PBEsol predicts that Fe$_{3}$CoPd$_{4}$Mn$_{4}$Ni$_{4}$ (P2/m) (remark: doubtful) has a near-Fermi-level density of states (DOS, window half-width ≈ 0.4 eV) of 1.111 states/eV per atom, a spin polarization around the Fermi energy of -17.38 %, a highest Γ-point phonon frequency of the simulation cell of 308.3 cm⁻¹ and a maximum site-projected spin moment of 2.678 Bohr magnetons.
rVV10 gives a neutral palladium vacancy defect (Vac$_\text{Pd}$) in Co$_{2}$PdAl$_{3}$ (P4/mmm) (24 atoms/cell) a near-Fermi-level density of states (DOS, window half-width ≈ 0.4 eV) of 0.467 states/eV per atom.
vdW-DF3-opt2 gives YScIr (Pnma) a near-Fermi-level density of states (DOS, window half-width ≈ 0.4 eV) of 0.912 states/eV per atom.
PBEsol predicts that Cd substituting for Al (3-fold site) in PdAl3 (P21/m) (2.08% Cd) has a near-Fermi-level density of states (DOS, window half-width ≈ 0.4 eV) of 0.266 states/eV per atom.